Calculated properties

At the CCSD(T)//ωB97X-D3(BJ) level, the gas-phase dissociative electron attachment e⁻ + AlMe2(NH3) → AlMe2⁻ + NH3 (remark: not checked against measurements) shows a thermochemical threshold E_th(0 K) of -0.11 eV.
At the PBE0-D3(BJ)//ωB97X-D3(BJ) level, the gas-phase dissociative electron attachment e⁻ + SiF3(NEtMe) → SiF3⁻ + NEtMe (remark: not checked against measurements) shows a thermochemical threshold E_th(0 K) of 2.01 eV.
According to PBE0-D3(BJ)//ωB97X-D3(BJ), the gas-phase dissociative ionization e⁻ + ZrEtCl3 → ZrCl3 + C2H5⁺ + 2 e⁻ (remark: not checked against measurements) has a thermochemical threshold E_th(0 K) of 10.91 eV.
At the B2GP-PLYP-D3(BJ)//ωB97X-D3(BJ) level, the gas-phase dissociative ionization e⁻ + MgCp(SMe) → Mg(SMe) + Cp⁺ + 2 e⁻ (remark: not checked against measurements) shows a thermochemical threshold E_th(0 K) of 11.75 eV.
At the ωB97M-V//ωB97X-D3(BJ) level, the gas-phase DEA pathway of Mo(CO)₅(PF₃) with Mo(CO)₄(PF₃)⁻ as the ionic fragment and CO as the neutral fragment (remark: not checked against measurements) shows a thermochemical threshold E_th(0 K) of -0.40 eV.
According to ωB97M-V//ωB97X-D3(BJ), the MoO₂Br + Cl⁻ channel of DEA to gaseous MoO₂ClBr (remark: not checked against measurements) has a thermochemical threshold E_th(0 K) of 0.52 eV.
According to PBE0-D3(BJ)//ωB97X-D3(BJ), the gas-phase dissociative ionization e⁻ + Si(OMe)3(OPh) → Si(OMe)2(OPh)⁺ + OCH3 + 2 e⁻ (remark: not checked against measurements) has a thermochemical threshold E_th(0 K) of 11.29 eV.
At the B2GP-PLYP-D3(BJ)//ωB97X-D3(BJ) level, the gas-phase ion-pair formation e⁻ + Ir(Me-amd)(C2H4)2 → Ir(Me-amd)(C2H4)⁻ + C2H4⁺ + e⁻ (Me-amd: N,N'-dimethylacetamidinato) (remark: not checked against measurements) shows a thermochemical threshold E_th(0 K) of 11.69 eV.
According to r2SCAN-D4//ωB97X-D3(BJ), the gas-phase dissociative ionization e⁻ + SiCl2(NEtMe) → SiCl2⁺ + NEtMe + 2 e⁻ (remark: not checked against measurements) has a thermochemical threshold E_th(0 K) of 11.64 eV.
According to ωB97M-V//ωB97X-D3(BJ), the gas-phase dissociative electron attachment e⁻ + Cu(acac)(PF3) → Cu(PF3) + acac⁻ (acac: acetylacetonato) (remark: not checked against measurements) has a thermochemical threshold E_th(0 K) of 1.77 eV.
At the B2GP-PLYP-D3(BJ)//ωB97X-D3(BJ) level, the dissociative (e,2e) reaction of gas-phase Co(O)H leading to neutral CoH and the O⁺ ion (remark: not checked against measurements; spin-contaminated; an electronic state is unsure) shows a thermochemical threshold E_th(0 K) of 18.28 eV.
At the B2GP-PLYP-D3(BJ)//ωB97X-D3(BJ) level, the gas-phase dissociative ionization e⁻ + IrCp(CO)(py) → IrCp(CO) + pyridine⁺ + 2 e⁻ (py: pyridine) (remark: not checked against measurements; a ground state's spin is unsure) shows a thermochemical threshold E_th(0 K) of 11.26 eV.